Calculated properties

formula  space group  functional  formation energy referenced to the Cmc21 phases of In3As2P and In3SbAs2 [meV per atom]
In6SbAs4P  Cm  BLYP+D3(BJ)  6.220